First-principles data

SiH2Br/Mo(111) adsorption system | rev-vdW-DF2 (remark: some starts fell apart, so it may be short-lived) | net Bader charge of the adsorbate: -0.55 e | adsorbate-induced work function change, one adsorbate per 1.2 nm²: 0.11 eV | largest harmonic frequency of the adsorbed species: 2078 cm^-1
atomic H adsorbed on Ru(0001) precovered with 1.3 PhEt per nm², 1.59 nm² cell, PhEt: ethylbenzene | rev-vdW-DF2 | net Bader charge of the adsorbate: -0.27 e | change in surface work function after adsorption: -0.01 eV | largest harmonic frequency of the adsorbed species: 1099 cm^-1
B(ads) on Rh(111) predosed with B to 23.8 atoms per nm², in-plane cell area 1.01 nm² | rev-vdW-DF2 (remark: the surface itself rearranges; the layer has a lower arrangement that the search missed) | net Bader charge of the adsorbate: 0.17 e | change in surface work function after adsorption: 0.07 eV | largest harmonic frequency of the adsorbed species: 652 cm^-1
WOCl4 adsorbed on Si(100)-(2×1), with one H on each dimer atom, coverage 0.85 per nm², intact | r2SCAN+rVV10 (remark: the gap nearly closes, so it's sensitive to the cell and method) | net Bader charge of the adsorbate: -0.10 e | shift in the local vacuum level above the surface upon adsorption: 0.53 eV
XeF2 on the dehydroxylated, siloxane-bridged α-quartz SiO2(0001) surface, molecularly adsorbed at 0.70 per nm² | r2SCAN+rVV10 | net Bader charge of the adsorbate: 0.00 e | shift in the local vacuum level above the surface upon adsorption: 0.02 eV
Ir(cyclo[CCH2CH2CHCHCH2CH2CH])Cp adsorbed on Ir(111) | rev-vdW-DF2 | net Bader charge of the adsorbate: 0.03 e | adsorbate-induced work function change, one adsorbate per 1.61 nm²: -1.32 eV | largest harmonic frequency of the adsorbed species: 3069 cm^-1
SiH3(NiPr2) adsorbed on the clean Cu(111) surface, molecularly adsorbed at 1.14 per nm² | r2SCAN+rVV10 (remark: at best metastable, as a reacted form is lower in r2SCAN+rVV10) | net Bader charge of the adsorbate: -0.07 e | Φ(with adsorbate) − Φ(without adsorbate): -1.18 eV